DFT results

According to DFT (r2SCAN), a neutral As vacancy (next to 2 Al and 2 Ga) in GaAl5P4As2 [Cm] (36-atom cell, from the pure elements) (remark: doubtful) has an E$_{form}$ of 3.94 eV.
At the GAM level, the (100) surface of SrAu2Zn2 [P4/nmm] (6.8 Å film) (remark: doubtful: the k-mesh, or the interpolation on it, may be too coarse) shows a density of states N(E) averaged over approximately E$_F$ ± 0.2 eV of 0.436 states/eV per atom.
According to HISS, Si substituting for Sn (Si$_\text{Sn}$) in tetragonal ScZr$_3$Sn$_2$ [No. 115] (1 out of 8) has a density of states N(E) averaged over approximately E$_F$ ± 0.4 eV of 0.590 states/eV per atom.
According to PET-OMAD-S (machine-learned potential), neutral antisite Mg on the Pt sublattice (Mg$_\text{Pt}$) (site 3 of 5) in tetragonal Mg$_3$Pt$_{12}$Ag [No. 123] (relative to the pure elements, supercell of 32 atoms) has an E$_{form}$ of -0.69 eV.